FeCo9 [P-6m2, #187] by PET-OMat-S (machine-learned potential) -> G_Hill 85.72 GPa, Hill-averaged Young's modulus 211.4 GPa, elastic constant C11 269.3 GPa, elastic constant C12 101.4 GPa, elastic constant C13 46.52 GPa, elastic constant C33 264.8 GPa
(001)-oriented CrIr3 surface [Pmmn, #59], film thickness 9.3 Å by DFT (PBEsol) -> surface energy 3.29 J/m^2
(110)-oriented NaCaCoH6 surface [F-43m, #216], film thickness 9.8 Å by DFT (PBEsol) -> surface energy 0.61 J/m^2
barium disilicide [P6/mmm, #191] by r²SCAN+SOC -> calculated electronic band gap 0.00 eV [expt.: BaSi2 (phase not stated): band gap 1.3 eV (approximate value)]